Al3GaAsSb3 (P3m1) (+2.4% uniaxial strain along [0001], other dimensions held) was studied in PBEsol+D3(BJ), where its energy relative to the unstrained structure equals 5.866 meV atom⁻¹ and its uniaxial stress (+ tensile, − compressive) equals 2.872 GPa.
Within HSE06, LaSeO3F (P2_1/m) is found to have a ΔE_f of -2.5 eV/atom.
Within PET-MAD-S 1.6 (machine-learned potential), Mg2YZn3 (P4/mmm) (remark: without LO-TO splitting) is found to have a maximum zone-center phonon frequency (no LO-TO splitting) of 255 1/cm.
Within r2SCAN, double perovskite LuBa2SbO6 is found to have a static dielectric constant κ of 20.